{"compound": "Li2SO", "space_group": "P63mc", "method": "GGA-PBE", "remark": "doubtful: the cell and its end members may not have kept one structure", "formation energy referenced to the P63/mmc phases of LiO and LiS [meV atom⁻¹]": 64.28}